Compound; Space group; Functional; Shear modulus G [GPa]; Young's modulus of elasticity [GPa]; Lateral contraction ratio ν; ρ [g/cm³]; Hydrostatic bulk modulus [GPa]; Universal anisotropy factor AU; measured
Pb3Zn3(TeO6)(PO4)2; P321; r²SCAN; 33.6; 89.3; 0.33; 6.44; 85.4; 0.05; density = 6.469 g/cm³ (trigonal, calculated from X-ray cell)
Al₂ZnIr₂NiZr₃; Amm2, No. 38; r²SCAN; 58.1; 156; 0.34; 9.24; 164; 2.4; -
C₈H₇CoN₃O₂S₂; P1̄, No. 2; r²SCAN+rVV10; 4.7; 12.9; 0.36; 1.85; 12.8; 5.0; -
Ag₂BaSiTeSe₃; P1, No. 1; r²SCAN+rVV10; 15.3; 40.3; 0.32; 5.71; 33.2; 0.96; -